Calculated properties

| compound | case | theory | remark | Kr projectile depth at deepest penetration (from the topmost host atom, positive downward) [Å] | minimum projectile–C separation during the impact [Å] | minimum projectile–H separation during the impact [Å] | minimum projectile–O separation during the impact [Å] | minimum projectile–Si separation during the impact [Å] |
|---|---|---|---|---|---|---|---|---|
| a-SiO2 surface with 4.1 Si-CH3 moieties per nm² | one impact of a neutral 25 eV Kr atom, normal incidence, aimed 0.1 Å from the highest Si atom, on a line passing 1.28 Å from H 1.7 Å above the top and 1.40 Å from C 0.8 Å above the top, slab at 0 K | r2SCAN molecular dynamics | one trajectory, not a mean; a learned potential made the glass | -0.76 | 2.32 | 2.00 | 2.01 | 1.80 |